DFT results

According to r2SCAN, an O atom (bonded to 3 Ga; 3.81 Å from the defect) at an O vacancy holding two H (charge +2; as one H on metal and a hydroxyl; the missing O was bonded to 2 Ga and 1 Zn; nearest metals Ga at 1.7 Å, Zn at 2.0 Å, Ga at 2.5 Å, Zn at 2.9 Å and Ga at 3.1 Å) in amorphous Ga-Zn oxide (Ga:Zn = 2:1) (remark: such values missed their lab check; a learned potential made the glass; includes a lasting rearrangement of the glass) has a quadrupole coupling C_Q of ¹⁷O of 6.30 MHz and a field-gradient asymmetry η of 0.15.
At the RPBE//rev-vdW-DF2 level, cleavage of a bond to I in SiI2N(C(CH3)(NCH3))(CH3)* forming SiIN(C(CH3)(NCH3))(CH3)* and I* on CoSi2(110) terminated by a mixed Co/Si layer (remark: not checked against measurements) shows a reaction energy (each species adsorbed separately) of -0.04 eV.
According to RPBE ΔSCF on r2SCAN+rVV10 geometries, a surface Ti atom (bonded to 9 Ti, and to C and Co of the adsorbate; 0.2 Å above the adsorbate-free surface's top heavy atom) beside the adsorbed product of the step CoCp(CO)2 → Co(C5H5)(CO)* + CO* on bare (0001)-oriented titanium surface (coverage 0.84 per nm²) (remark: its lab check passed, but had no case like this; the product may have lower forms) has a core-level Ti 2p3/2 binding energy (from the Fermi level, calibrated to one measured line) of 453.76 eV and a core-level Ti 2p3/2 binding-energy shift (relative to the substrate's own line) of 0.02 eV.
At the harmonic transition-state theory on RPBE//rev-vdW-DF2 level, CH3CH2CH2(a) → CH3CH2CH(a) + H(a) on Ti5Si3(0001)-Si/Ti (remark: the program warned about an electronic state; the barrier may be too low, as DFT didn't follow the whole path) shows a log10 of the forward rate constant in s⁻¹ (200 °C) of 3.0, a log10 of the forward rate constant in s⁻¹ (300 °C) of 4.8, a log10 of the forward rate constant in s⁻¹ (400 °C) of 6.1 and a log10 of the backward rate constant in s⁻¹ (300 °C, per site at unit coverages) of -1.5.
According to PBEsol, the band of the Si-C stretch of CH3 bonded to Si (mixed with the wag of SiH2 bonded to C and Ge; one mode per cell) at the reacting site after the step SiH3CH3(g) → SiH2CH3* + H* (at two bonded surface atoms (bare Ge and bare Ge)) on Si(110) with adsorbed H covering the rest of the surface (1.3 nm² cell) (remark: not checked against measurements; the product may have lower forms) has an infrared intensity (per cell, field normal to the surface) of 17 km/mol.
According to PBEsol ΔSCF on r2SCAN+rVV10 geometries, a C atom (bonded to H, 2 C and Mo; C-C 1.45 to 1.48 Å, C-Mo 2.27 Å) of intact adsorbed Mo(C6H6)2 on bare W(110) (coverage 0.88 per nm²) (remark: not checked against measurements; partly dissociated, with a bond stretched by over 18%) has a core-level C 1s binding-energy shift (relative to C bonded to H, 2 C and Mo in gaseous Mo(C6H6)2, after adding the adsorbate-free surface's work function) of -1.30 eV.
At the r2SCAN level, a substitutional Cr impurity at the Si site in cubic RuSi (Pm-3m, No. 221) shows a Bader charge of Cr of 0.95 e, a magnetic moment of Cr of 2.53 μB, a relaxation volume of 1.0 Å³, a shortest Cr-Ru distance of 2.56 Å and a shortest Cr-Si distance of 2.88 Å.
At the r2SCAN + one-dimensional multiphonon theory with HSE06 coupling level, a defect pair of a substitutional P impurity at the Si site and a substitutional P impurity at the Si site in β-Si3N4 (P63/m, No. 176) (net spin 1 μB at charge -1 and 0 μB at charge -2) (remark: it has rearranged away from the named sites; one charge is never the lowest (negative U); such values missed their lab check badly, and real capture can be far faster) shows a direct multiphonon capture cross-section at 300 K (electron capture at charge -1) of 8e-19 cm².